Q: What does r2SCAN+rVV10 give for Tl3SmSb2Se6 (space group C2/m)?
A: The average partial charge on thallium by Bader partitioning is 0.55 e, the average partial charge on samarium by Bader partitioning is 1.84 e, the average partial charge on antimony by Bader partitioning is 1.05 e and the average partial charge on selenium by Bader partitioning is -0.93 e.

Q: What does DFT (r2SCAN) give for La2O2(O2) (space group C2/m)?
A: The average partial charge on lanthanum by Bader partitioning is 2.13 e and the average partial charge on oxygen by Bader partitioning is -1.07 e.

Q: What does DFT (r2SCAN) give for KAl(SO4)2 (space group C2/m)?
A: The average partial charge on potassium by Bader partitioning is 0.91 e, the average partial charge on aluminum by Bader partitioning is 2.63 e, the average partial charge on sulfur by Bader partitioning is 4.14 e and the average partial charge on oxygen by Bader partitioning is -1.48 e.

Task: estimate the DFT (r2SCAN) result for LiIr (space group P-6m2).
Answer: average partial charge on lithium by Bader partitioning 0.85 e and average partial charge on iridium by Bader partitioning -0.85 e

Task: estimate the r2SCAN+rVV10 result for Rb2CoPd2S4 (space group Fmmm).
Answer: average partial charge on rubidium by Bader partitioning 0.82 e, average partial charge on cobalt by Bader partitioning 0.65 e, average partial charge on palladium by Bader partitioning 0.23 e and average partial charge on sulfur by Bader partitioning -0.69 e

Task: estimate the DFT (r2SCAN) result for YBi(AsO4)2 (space group I-4m2).
Answer: average partial charge on yttrium by Bader partitioning 2.35 e, average partial charge on bismuth by Bader partitioning 2.16 e, average partial charge on arsenic by Bader partitioning 2.83 e and average partial charge on oxygen by Bader partitioning -1.27 e

Q: What does DFT (r2SCAN) give for MoCoRu2 (space group P4/mmm)?
A: The average partial charge on molybdenum by Bader partitioning is 0.82 e, the average partial charge on cobalt by Bader partitioning is -0.06 e and the average partial charge on ruthenium by Bader partitioning is -0.38 e.

Q: What does DFT (r2SCAN) give for SrCoGa5 (space group P4/mmm)?
A: The average partial charge on strontium by Bader partitioning is 1.17 e, the average partial charge on cobalt by Bader partitioning is -0.53 e and the average partial charge on gallium by Bader partitioning is -0.13 e.

Task: estimate the DFT (r2SCAN) result for La2WO6 (space group Pbca).
Answer: average partial charge on lanthanum by Bader partitioning 2.19 e, average partial charge on tungsten by Bader partitioning 3.09 e and average partial charge on oxygen by Bader partitioning -1.25 e

Q: What does DFT (r2SCAN) give for K2PtC2 (space group P-3m1)?
A: The average partial charge on potassium by Bader partitioning is 0.80 e, the average partial charge on platinum by Bader partitioning is -0.38 e and the average partial charge on carbon by Bader partitioning is -0.61 e.

Task: estimate the DFT (r2SCAN) result for Sr2Cu3InGa4 (space group P-4m2).
Answer: average partial charge on strontium by Bader partitioning 1.36 e, average partial charge on copper by Bader partitioning -0.50 e, average partial charge on indium by Bader partitioning -0.10 e and average partial charge on gallium by Bader partitioning -0.28 e

Task: estimate the r2SCAN+U result for Na4ZnCr3O8 (space group R-3m).
Answer: average partial charge on sodium by Bader partitioning 0.86 e, average partial charge on zinc by Bader partitioning 1.34 e, average partial charge on chromium by Bader partitioning 1.89 e and average partial charge on oxygen by Bader partitioning -1.31 e

Task: estimate the r2SCAN+rVV10 result for NaPaNpSe4 (space group Imma).
Answer: average partial charge on sodium by Bader partitioning 0.86 e, average partial charge on protactinium by Bader partitioning 2.12 e, average partial charge on neptunium by Bader partitioning 1.82 e and average partial charge on selenium by Bader partitioning -1.20 e

Task: estimate the DFT (r2SCAN) result for MnRhPt3 (space group Cmcm).
Answer: average partial charge on manganese by Bader partitioning 1.07 e, average partial charge on rhodium by Bader partitioning -0.01 e and average partial charge on platinum by Bader partitioning -0.35 e

Task: estimate the DFT (r2SCAN) result for Sr5Sn3 (space group I4/mcm).
Answer: average partial charge on strontium by Bader partitioning 1.29 e and average partial charge on tin by Bader partitioning -2.16 e

Q: What does DFT (r2SCAN) give for YTiGe3 (space group P63/mmc)?
A: The average partial charge on yttrium by Bader partitioning is 1.74 e, the average partial charge on titanium by Bader partitioning is 1.18 e and the average partial charge on germanium by Bader partitioning is -0.97 e.